Simulation summary

compound & space group & theory & result \\
\hline
Ca$_{5}$Mg$_{2}$Al intermetallic & Pbam & r2SCAN & minimum calcium–aluminum bond distance d$_{min}$ 3.17 Å; minimum calcium–magnesium bond distance d$_{min}$ 3.42 Å \\
Rb3AmV2O8 & P-3m1 & r2SCAN & hole effective mass in the ab plane 4.5 m0 \\
barium vanadium fluoride BaVF$_{5}$ & P2$_{1}$2$_{1}$2$_{1}$ & r2SCAN+U shifted to the HSE06 gap & index of refraction for a-polarized light (589 nm) 1.54; n$_{b}$(589 nm) 1.58; refractive index at 589 nm for light polarized along c 1.57 \\
Nb$_{6}$PdAu intermetallic & Pm$\bar{3}$ & r2SCAN & atomic volume 18 Å³ per atom \\
lanthanum molybdenum oxide La$_{3}$MoO$_{7}$ & P2$_{1}$2$_{1}$2$_{1}$ & r2SCAN+U & electron density-of-states effective mass 7.7 m0; conduction band effective density of states N$_{c}$ at 300 K 5.4e+20 cm^-3; energy separation to the next conduction band of the same spin 0.00 eV; valence-band hole effective mass 6.1 m0; m*$_{DOS}$,h 8.2 m0; valence band effective density of states N$_{v}$ at 300 K 5.8e+20 cm^-3 \\
CrNiRh$_{4}$Ga$_{2}$ intermetallic & P4/mmm & r2SCAN & formation enthalpy -0.5 eV per atom \\
Y$_{3}$AgAl$_{3}$ intermetallic & C2/m & r2SCAN & mean atoms-in-molecules (AIM) basin volume for Y 18.3 Å^3; mean atoms-in-molecules (AIM) basin volume for Ag 29.7 Å^3; mean atoms-in-molecules (AIM) basin volume for Al 27.2 Å^3 \\
VPdPtAu & P4mm & r2SCAN & magnetic moment per atom 0.0 Bohr magnetons per atom \\
zirconium molybdenum phosphide ZrMoP & Pnma & r2SCAN & ω$_{p}$ 3.99 eV; root-mean-square Fermi velocity 3.55 ×10⁵ m/s; ρλ 12.0 ×10⁻¹⁶ Ω m²; smallest intraband plasma frequency 3.07 eV; ħω_p (max) 4.88 eV; resistivity–mean free path product along the best axis 8.78 ×10⁻¹⁶ Ω m² \\
NdAuSn intermetallic & P6$_{3}$mc & r2SCAN & atomic volume 25 Å³ per atom \\
EuIn intermetallic & P4/mmm & r2SCAN & absorptive part of the interband relative permittivity at 0.5 eV 28; absorptive part of the interband relative permittivity at 0.75 eV 37; absorptive part of the interband relative permittivity at 1 eV 23; absorptive part of the interband relative permittivity at 1.25 eV 16; absorptive part of the interband relative permittivity at 1.5 eV 16; absorptive part of the interband relative permittivity at 2 eV 23 \\
Zr2FeAg & P4/mmm & r2SCAN & V$_{zz}$ at the Ag nucleus -3.94 ×10²¹ V/m²; η of the EFG at Ag 0.00 \\
manganese palladium arsenide MnPdAs & Pm & r2SCAN & formation enthalpy -0.4 eV per atom \\
lithium barium neptunium fluoride Li$_{2}$BaNpF$_{8}$ & C2 & r2SCAN+U & unsigned on-site spin magnetic moment (Np, w/ SOC) 2.49 μ_B; total spin magnetization with SOC 2.87 μB per formula unit \\
ScRuSn4 & I4/mcm & r2SCAN & unscreened Drude plasma frequency ħω_p 2.46 eV; lowest bare plasma energy over all polarisations 2.29 eV; lowest-energy plasmon 15.32 eV; percentage of solar radiation absorbed by an opaque slab 44 %; luminous transmittance of a 10 nm thick film 18 %; spectral extent of optical hyperbolicity 0.00 eV \\
francium neptunium oxide Fr$_{2}$Np$_{2}$O$_{7}$ & C2/m & r2SCAN & energy separation to the next valence band of the same spin 0.50 eV \\